Simulation summary

Calculations on an ordered alloy with Be substituting for 1 of 8 Ga atoms in gallium monoarsenide [F-43m] (neutral Ga7BeAs8 cell of symmetry F-43m, in tension along [111], other stresses relaxed) with DFT (r2SCAN) yield a bond distance r_Be–As (bond with the largest elongation, ε_tensile = 0%) of 2.295 Å, a bond distance r_Be–As (bond with the largest elongation, ε_tensile = 1%) of 2.311 Å, a bond distance r_Be–As (bond with the largest elongation, ε_tensile = 2.5%) of 2.333 Å, a bond distance r_Be–As (bond with the largest elongation, ε_tensile = 5%) of 2.376 Å, a bond distance r_Be–As (bond with the largest elongation, ε_tensile = 7.5%) of 2.442 Å and a bond distance r_Be–As (bond with the largest elongation, ε_tensile = 10%) of 2.529 Å.